Q: What does r2SCAN give for orthorhombic disilver trioxide (Ag$_{2}$O$_{3}$) (Fdd2, orthorhombic)?
A: The n (E ∥ a) is 3.682, the refractive index for light polarized along the b axis is 3.481 and the refractive index n$_{c}$ (E ∥ c) is 2.903.

Task: estimate the r2SCAN result for orthorhombic CdZn$_{4}$Te$_{4}$Se (Imm2, orthorhombic).
Answer: n (E ∥ a) 2.752, refractive index for light polarized along the b axis 2.740 and refractive index n$_{c}$ (E ∥ c) 2.756

Task: estimate the r2SCAN and r2SCAN+rVV10 result for tetragonal SrLa$_{2}$Se$_{4}$ (I-42d, tetragonal).
Answer: n$_{o}$ 2.730 and refractive index n$_{c}$ (E ∥ c) 2.717

Task: estimate the r2SCAN result for wurtzite-derived Zn$_{2}$PN$_{3}$.
Answer: n (E ∥ a) 2.238, refractive index for light polarized along the b axis 2.236 and refractive index n$_{c}$ (E ∥ c) 2.250

Task: estimate the r2SCAN result for tetragonal AgHg$_{2}$AlS$_{4}$ (I-42m, tetragonal).
Answer: n$_{o}$ 2.650 and refractive index n$_{c}$ (E ∥ c) 2.619

Task: estimate the r2SCAN result for orthorhombic cesium triborate (CsB$_{3}$O$_{5}$) (P2$_{1}$2$_{1}$2$_{1}$, orthorhombic).
Answer: n (E ∥ a) 1.557, refractive index for light polarized along the b axis 1.586 and refractive index n$_{c}$ (E ∥ c) 1.543

Q: What does r2SCAN give for orthorhombic SrCaTi$_{2}$O$_{6}$ (Pmc2$_{1}$, orthorhombic)?
A: The n (E ∥ a) is 2.350, the refractive index for light polarized along the b axis is 2.341 and the refractive index n$_{c}$ (E ∥ c) is 2.308.

Q: What does r2SCAN and r2SCAN+rVV10 give for triclinic BiAs$_{2}$S$_{4}$ (P1, triclinic)?
A: The refractive index n for polarisation along θ = 51° from z, φ = 98° from x is 2.883, the refractive index n for polarisation along θ = 78° from z, φ = −162° from x is 3.092 and the refractive index n for polarisation along θ = 41° from z, φ = −58° from x is 3.278.

Q: What does r2SCAN give for Ca4GeSe5 (I4)?
A: The n$_{o}$ is 2.537 and the refractive index n$_{c}$ (E ∥ c) is 2.540.

Q: What does r2SCAN give for orthorhombic silver thioarsenate (Ag$_{3}$AsS$_{4}$) (Pmn2$_{1}$, orthorhombic)?
A: The n (E ∥ a) is 2.714, the refractive index for light polarized along the b axis is 2.719 and the refractive index n$_{c}$ (E ∥ c) is 2.756.

Q: What does r2SCAN and r2SCAN+rVV10 give for monoclinic AgAlP$_{2}$S$_{6}$ (C2, monoclinic)?
A: The refractive index n for polarisation along θ = 1° from z, φ = 0° from x is 2.061, the n (E ∥ a) is 2.642 and the refractive index for light polarized along the b axis is 2.645.

Q: What does r2SCAN give for monoclinic Na$_{2}$C$_{2}$O$_{4}$N$_{8}$·3H$_{2}$O (C2, monoclinic)?
A: The refractive index n for polarisation along θ = 21° from z, φ = 0° from x is 1.389, the refractive index for light polarized along the b axis is 1.583 and the refractive index n for polarisation along θ = 69° from z, φ = 180° from x is 2.036.